Simulation summary

Ba-Hg-In compound Ba2HgIn (Immm) by optB88-vdW → theoretical band gap 0.00 eV
MgZn5S5Se (P3m1), neutral Se-on-S antisite defect (Se_S) (site 5 of 5), supercell size: 48 atoms, reference: pure elements by GGA-PBEsol → formation energy 0.34 eV
barium manganese iron phosphide BaMnFeP2, thin (100)-oriented layer, thickness ~8 Å, V replacing the outermost Mn atoms by vdW-DF2 → magnetization M 0.63 μB per atom
Sr2CuO3 (distrontium cuprate) (Immm) by PBEsol+DMFT → maximum long-time d-shell magnetic moment in the paramagnetic phase 0.136 Bohr magnetons, max. instantaneous d moment 0.759 Bohr magnetons
ordered HgSe0.5Te0.5 (R3m) by r²SCAN → unit cell dimension a 4.515 angstrom, unit-cell edge length c 44.15 angstrom
K2SBr6 (Fm-3m) by GGA-PBEsol → ε(0) 12.7
calcium metagermanate wollastonite, Mn atom occupying a Ge lattice site (Mn_Ge) (site 2 of 3), 1 in every 6 substituted by GGA-PBEsol → substitution energy E_sub 1.20 eV
SrPt2ZnGe (I-4m2), (100) surface, 8.7 Å film by GGA-PBEsol (remark: doubtful) → mean density of states in a window of roughly ±0.2 eV centred on E_F 0.443 states/eV per atom